{"formula": "G-phase Ti₆Co₇Al₁₆", "case": "neutral Co-site vacancy (site 1 of 2), 29-atom simulation cell", "xc": "BLYP", "density of states within about 0.4 eV of the Fermi level [states/eV per atom]": 0.699}
{"formula": "CaRhBi", "sg": "Pnma", "xc": "rev-vdW-DF2", "density of states within about 0.4 eV of the Fermi level [states/eV per atom]": 0.640}
{"formula": "Y₃ZnAl₂", "sg": "P4/mmm", "case": "neutral Al-site vacancy, 24-atom simulation cell", "xc": "DFT-PBEsol", "density of states within about 0.4 eV of the Fermi level [states/eV per atom]": 0.712}
{"formula": "Mg3ZrIr4", "sg": "P4/mmm", "case": "Pt substituting for Ir, 1 in 16", "xc": "MS-B86bl", "density of states within about 0.4 eV of the Fermi level [states/eV per atom]": 0.374}
{"formula": "ZrTiTe₄", "sg": "P2/m", "xc": "optB88-vdW", "density of states within about 0.4 eV of the Fermi level [states/eV per atom]": 0.476}
{"formula": "Co₂Cu₃NiAl₆", "sg": "Pm", "xc": "DFT-PBEsol", "density of states within about 0.4 eV of the Fermi level [states/eV per atom]": 0.383, "energy of mixing from Co5NiAl6 and Cu5NiAl6 in the P2/m structure [meV/atom]": -26.29}
{"formula": "Co2AlSi2", "sg": "P-3m1", "case": "Pt substituting for Co, 1 in 12", "xc": "HSEsol", "density of states within about 0.4 eV of the Fermi level [states/eV per atom]": 0.198}
{"formula": "Au₄In", "sg": "C2/m", "case": "neutral Kr interstitial, 30-atom simulation cell", "xc": "DFT-PBEsol", "density of states within about 0.4 eV of the Fermi level [states/eV per atom]": 0.262}